Computed values

Calculations on the elementary step HCOOH(ad) → HCOO(ad) + H(ad) on acac-modified Rh(211) (ligand density 1.7 nm⁻²) (1.78 nm² cell, acac: acetylacetonate) with RPBE//rev-vdW-DF2 (remark: not checked against measurements) yield an energy change of the surface reaction, each species adsorbed on its own of -0.87 eV. Calculations on HCOOH* → HCOO* + H* on Cp-precovered Ir(211) (1.6 Cp/nm²) (1.82 nm² cell) with optB88-vdW//rev-vdW-DF2 (remark: not checked against measurements) yield an energy change of the surface reaction, each species adsorbed on its own of -1.19 eV. Calculations on the reaction Ni(dmap)2* → Ni(dmap)* + dmap* on Al-terminated Ni2Al3(10-11) (dmap: 1-dimethylamino-2-propoxide) with r2SCAN+rVV10//rev-vdW-DF2 (remark: this method puts whole depositions too far uphill) yield an energy change of the surface reaction, each species adsorbed on its own of -0.83 eV. Calculations on the reaction Si-C + H2S → Si-SH + H-C of one molecule with one Si-C bond in organosilicate glass (SiCOH) with 25% of the bridging O atoms replaced by CH2 (Si32C16O48H32 supercell) (lowest found in a search over such bonds) with r2SCAN+rVV10 (remark: this method missed its lab check on reaction energies; the glass is a bond-switching model) yield an energy change on reaction, starting from the free gas and the gas-free glass (negative when favoured) of -0.64 eV.